{"compound": "CeOs₂B₂", "space_group": "Fddd, no. 70", "method": "DFT-r2SCAN", "mean Bader basin volume (Ce) [Å³]": 19.2, "mean Bader basin volume (Os) [Å³]": 18.8, "mean Bader basin volume (B) [Å³]": 8.9}
{"compound": "Sc₃CoIr₂", "space_group": "P3̄m1, no. 164", "method": "DFT-r2SCAN", "mean Bader basin volume (Sc) [Å³]": 9.9, "mean Bader basin volume (Co) [Å³]": 17.3, "mean Bader basin volume (Ir) [Å³]": 25.5}
{"compound": "AcIn(PO₄)₂", "space_group": "P3̄, no. 147", "method": "DFT-r2SCAN", "mean Bader basin volume (In) [Å³]": 11.5, "mean Bader basin volume (Ac) [Å³]": 21.2, "mean Bader basin volume (P) [Å³]": 2.8, "mean Bader basin volume (O) [Å³]": 15.3}
{"compound": "Y₈RuAu₂", "space_group": "C2/m, no. 12", "method": "DFT-r2SCAN", "mean Bader basin volume (Y) [Å³]": 20.4, "mean Bader basin volume (Ru) [Å³]": 45.4, "mean Bader basin volume (Au) [Å³]": 42.1}
{"compound": "Mn₂Pt₉Ag", "space_group": "P4/mmm, no. 123", "method": "DFT-r2SCAN", "mean Bader basin volume (Mn) [Å³]": 9.5, "mean Bader basin volume (Pt) [Å³]": 16.6, "mean Bader basin volume (Ag) [Å³]": 13.4}
{"compound": "Tl₂MoOF₅", "space_group": "I4mm, no. 107", "method": "r²SCAN+U+rVV10", "mean Bader basin volume (Tl) [Å³]": 27.3, "mean Bader basin volume (Mo) [Å³]": 9.2, "mean Bader basin volume (O) [Å³]": 15.7, "mean Bader basin volume (F) [Å³]": 14.9}
{"compound": "BaCuGaGe₂", "space_group": "I4̄m2, no. 119", "method": "DFT-r2SCAN", "mean Bader basin volume (Ba) [Å³]": 25.0, "mean Bader basin volume (Cu) [Å³]": 16.6, "mean Bader basin volume (Ga) [Å³]": 18.1, "mean Bader basin volume (Ge) [Å³]": 23.0}
{"compound": "La₃Ag₂Ga", "space_group": "P3̄m1, no. 164", "method": "DFT-r2SCAN", "mean Bader basin volume (La) [Å³]": 25.0, "mean Bader basin volume (Ag) [Å³]": 29.7, "mean Bader basin volume (Ga) [Å³]": 30.9}
{"compound": "Ag₅ClF₄", "space_group": "I4/m, no. 87", "method": "DFT-r2SCAN", "mean Bader basin volume (Ag) [Å³]": 18.0, "mean Bader basin volume (Cl) [Å³]": 21.0, "mean Bader basin volume (F) [Å³]": 12.0}
{"compound": "NaSr₂PuO₆", "space_group": "P2₁/c, no. 14", "method": "r²SCAN+U", "mean Bader basin volume (Na) [Å³]": 7.8, "mean Bader basin volume (Sr) [Å³]": 17.0, "mean Bader basin volume (Pu) [Å³]": 12.7, "mean Bader basin volume (O) [Å³]": 15.4}
{"compound": "Ba₂Ag₄Ga₃Sn", "space_group": "P4̄m2, no. 115", "method": "DFT-r2SCAN", "mean Bader basin volume (Ba) [Å³]": 27.0, "mean Bader basin volume (Ag) [Å³]": 24.4, "mean Bader basin volume (Ga) [Å³]": 21.3, "mean Bader basin volume (Sn) [Å³]": 27.2}
{"compound": "ThPuBr₆", "space_group": "R3̄, no. 148", "method": "r²SCAN+U", "mean Bader basin volume (Th) [Å³]": 21.7, "mean Bader basin volume (Pu) [Å³]": 25.2, "mean Bader basin volume (Br) [Å³]": 41.4}
{"compound": "CePt₃", "space_group": "Pm3̄m, no. 221", "method": "DFT-r2SCAN", "mean Bader basin volume (Ce) [Å³]": 15.7, "mean Bader basin volume (Pt) [Å³]": 18.5}
{"compound": "Y₅NS₄", "space_group": "I4/mmm, no. 139", "method": "DFT-r2SCAN", "mean Bader basin volume (Y) [Å³]": 15.0, "mean Bader basin volume (N) [Å³]": 19.3, "mean Bader basin volume (S) [Å³]": 26.3}
{"compound": "Y₆AgAl₂", "space_group": "Immm, no. 71", "method": "DFT-r2SCAN", "mean Bader basin volume (Y) [Å³]": 23.2, "mean Bader basin volume (Ag) [Å³]": 43.4, "mean Bader basin volume (Al) [Å³]": 34.2}
{"compound": "ScZnIn₂", "space_group": "Cmcm, no. 63", "method": "DFT-r2SCAN", "mean Bader basin volume (Sc) [Å³]": 12.7, "mean Bader basin volume (Zn) [Å³]": 19.3, "mean Bader basin volume (In) [Å³]": 24.9}
{"compound": "AgGa₄", "space_group": "Cmcm, no. 63", "method": "DFT-r2SCAN", "mean Bader basin volume (Ag) [Å³]": 19.1, "mean Bader basin volume (Ga) [Å³]": 18.6}
{"compound": "TiCu5Zn4", "space_group": "P4/mmm", "method": "DFT-r2SCAN", "mean Bader basin volume (Ti) [Å³]": 11.1, "mean Bader basin volume (Cu) [Å³]": 13.6, "mean Bader basin volume (Zn) [Å³]": 12.3}
{"compound": "La2MgRh3Sb4", "space_group": "P-4m2", "method": "DFT-r2SCAN", "mean Bader basin volume (La) [Å³]": 23.3, "mean Bader basin volume (Mg) [Å³]": 6.4, "mean Bader basin volume (Rh) [Å³]": 22.4, "mean Bader basin volume (Sb) [Å³]": 26.7}
{"compound": "C₁₈H₂₈Br₂O₂", "space_group": "P1̄, no. 2", "method": "r²SCAN+rVV10", "mean Bader basin volume (C) [Å³]": 8.7, "mean Bader basin volume (H) [Å³]": 7.0, "mean Bader basin volume (O) [Å³]": 14.3, "mean Bader basin volume (Br) [Å³]": 32.2}
{"compound": "Ba₃Sc₂H₂O₅", "space_group": "I4/mmm, no. 139", "method": "DFT-r2SCAN", "mean Bader basin volume (Ba) [Å³]": 25.5, "mean Bader basin volume (Sc) [Å³]": 8.7, "mean Bader basin volume (O) [Å³]": 14.1, "mean Bader basin volume (H) [Å³]": 15.3}
{"compound": "LaIrIn₄", "space_group": "Pmma, no. 51", "method": "DFT-r2SCAN", "mean Bader basin volume (La) [Å³]": 24.5, "mean Bader basin volume (Ir) [Å³]": 24.5, "mean Bader basin volume (In) [Å³]": 23.1}
{"compound": "La₇Pt₅Ag", "space_group": "Cmcm, no. 63", "method": "DFT-r2SCAN", "mean Bader basin volume (La) [Å³]": 24.6, "mean Bader basin volume (Pt) [Å³]": 33.7, "mean Bader basin volume (Ag) [Å³]": 39.7}
{"compound": "Sr2PdPtSn4", "space_group": "Amm2", "method": "DFT-r2SCAN", "mean Bader basin volume (Sr) [Å³]": 20.1, "mean Bader basin volume (Pd) [Å³]": 23.4, "mean Bader basin volume (Pt) [Å³]": 27.0, "mean Bader basin volume (Sn) [Å³]": 28.1}